DFT results

DFT-r2SCAN predicts that tetragonal ordered Hf0.5Ti0.5N (#123) has an imaginary part of the interband dielectric function at 0.5 eV of 13, an imaginary part of the interband dielectric function at 0.75 eV of 5.0, an imaginary part of the interband dielectric function at 1 eV of 3.0, an imaginary part of the interband dielectric function at 1.25 eV of 2.6, an imaginary part of the interband dielectric function at 1.5 eV of 2.4 and an imaginary part of the interband dielectric function at 2 eV of 1.6.
DFT-r2SCAN predicts that Zr2Rh5As (Pbam) has an imaginary part of the interband dielectric function at 3 eV of 23 and an imaginary part of the interband dielectric function at 5 eV of 14.
DFT-r2SCAN predicts that YMgPd4 (F-43m) has an imaginary part of the interband dielectric function at 3 eV of 9.7 and an imaginary part of the interband dielectric function at 5 eV of 6.6.
DFT-r2SCAN gives tetragonal Ir2HfAl (#139) an imaginary part of the interband dielectric function at 3 eV of 18 and an imaginary part of the interband dielectric function at 5 eV of 13.
DFT-r2SCAN predicts that hexagonal ScNi2Ge (#194) has an imaginary part of the interband dielectric function at 0.5 eV of 29, an imaginary part of the interband dielectric function at 0.75 eV of 27, an imaginary part of the interband dielectric function at 1 eV of 33, an imaginary part of the interband dielectric function at 1.25 eV of 24, an imaginary part of the interband dielectric function at 1.5 eV of 19 and an imaginary part of the interband dielectric function at 2 eV of 11.
DFT-r2SCAN gives La3AuIn3Ge2 (P-62m) an imaginary part of the interband dielectric function at 0.5 eV of 67, an imaginary part of the interband dielectric function at 0.75 eV of 39, an imaginary part of the interband dielectric function at 1 eV of 30, an imaginary part of the interband dielectric function at 1.25 eV of 33, an imaginary part of the interband dielectric function at 1.5 eV of 33 and an imaginary part of the interband dielectric function at 2 eV of 23.
DFT-r2SCAN predicts that tetragonal Ni3Pt4Al (#139) has an imaginary part of the interband dielectric function at 3 eV of 14 and an imaginary part of the interband dielectric function at 5 eV of 5.4.
DFT-r2SCAN predicts that Rh3Si7 (Im-3m) has an imaginary part of the interband dielectric function at 3 eV of 29 and an imaginary part of the interband dielectric function at 5 eV of 15.
DFT-r2SCAN predicts that orthorhombic Ca3Cu4Si4 (#71) has an imaginary part of the interband dielectric function at 3 eV of 13 and an imaginary part of the interband dielectric function at 5 eV of 6.8.
DFT-r2SCAN predicts that monoclinic Y2In2Ga (#12) has an imaginary part of the interband dielectric function at 0.5 eV of 67, an imaginary part of the interband dielectric function at 0.75 eV of 30, an imaginary part of the interband dielectric function at 1 eV of 27, an imaginary part of the interband dielectric function at 1.25 eV of 23, an imaginary part of the interband dielectric function at 1.5 eV of 18 and an imaginary part of the interband dielectric function at 2 eV of 21.
r²SCAN+rVV10 predicts that orthorhombic LaSiBi (#63) has an imaginary part of the interband dielectric function at 0.5 eV of 51, an imaginary part of the interband dielectric function at 0.75 eV of 34, an imaginary part of the interband dielectric function at 1 eV of 27, an imaginary part of the interband dielectric function at 1.25 eV of 22, an imaginary part of the interband dielectric function at 1.5 eV of 19 and an imaginary part of the interband dielectric function at 2 eV of 16.
DFT-r2SCAN gives orthorhombic LaScSi4 (#55) an imaginary part of the interband dielectric function at 3 eV of 13 and an imaginary part of the interband dielectric function at 5 eV of 8.5.